HfScP₂ (space group I4₁/amd) by GGA-PBEsol → bulk resistivity at room temperature 17.7 uOhm cm
ZnTa (space group P4/mmm) by GGA-PBEsol → bulk resistivity at room temperature 10.8 uOhm cm
Hf2TiAg (space group P4/mmm) by r²SCAN → bulk resistivity at room temperature 56.4 uOhm cm
Al₂Mo₃Nb₃ (space group R32) by r²SCAN (remark: doubtful) → bulk resistivity at room temperature 119.8 uOhm cm